Computed values

reaction AlCpI2* → AlI2* + (Cp)* on Al-terminated D023-ZrAl3(110) by rev-vdW-DF2 => aluminum-carbon distance in the activated complex (bond being broken) 2.36 angstrom, TS imaginary mode frequency with a frozen slab (absolute value) 15 cm^-1, net charge on the adsorbate at the saddle point (Bader partitioning) -1.28 e, zero-point vibrational energy correction to the forward reaction barrier -0.03 eV
the reaction Al(acac)(CH3)* → Al(acac)* + CH3* on Al/Cu-terminated θ-CuAl2(101), acac: acetylacetonate by rev-vdW-DF2 => aluminum-carbon distance in the activated complex (bond being broken) 2.61 angstrom, TS imaginary mode frequency with a frozen slab (absolute value) 100 cm^-1, net charge on the adsorbate at the saddle point (Bader partitioning) -1.01 e, zero-point vibrational energy correction to the forward reaction barrier -0.04 eV